First-principles data

transition-state theory on r²SCAN+rVV10 with RPBE's prefactor gives a single Cr adatom at a close-packed step of Ni(100) (remark: this method missed its lab check on barriers) a hop frequency per pathway on the terrace at 25 °C of 810000 s⁻¹, a hop frequency per pathway on the terrace at 100 °C of 1.7e+07 s⁻¹, a hop frequency per pathway on the terrace at 250 °C of 5.5e+08 s⁻¹ and a hop frequency per pathway on the terrace at 400 °C of 3.8e+09 s⁻¹.